* hydroxylated (101) face of α-cristobalite SiO2 with 4.9 OH nm⁻² present as single silanols, band of the bend of CH bonded to two C (mixed with the C-C stretch of CH bonded to two C; the highest in wavenumber of 7 such; one mode per cell) at the reacting site after the step O-H* + SiPh(OMe)3 → O-SiPh(OMe)2* + MeOH, 1.6 nm² cell: PBEsol (remark: not checked against measurements; the product may have lower forms; rough, from few k-points) IR band intensity per simulation cell (sum over both field directions parallel to the surface) 8.3 km/mol
* otherwise H-covered Si(001)-2×1, band of the rock of SiH2 bonded to Cl and Si (mixed with the motion of the slab's own bonds; one mode per cell) at the reacting site after the step SiH2Cl2(g) → SiH2Cl* + Cl* (at the two atoms of one dimer (bare Si and bare Si)), 2.4 nm² cell: PBEsol (remark: not checked against measurements; the product may have lower forms; rough, from few k-points) IR band intensity per simulation cell (sum over both field directions parallel to the surface) 4.9 km/mol
* β-Si3N4(0001) with NH2 and NH coverages of 6.0 and 6.0 nm⁻², band of the bend of NH bonded to two Si (the higher in wavenumber of 2 such; one mode per cell) at the reacting site before the step N-H* + Hf(NMe2)4 → N-Hf(NMe2)3* + HNMe2, 1.5 nm² cell: PBEsol (remark: not checked against measurements) out-of-plane IR intensity per cell 11 km/mol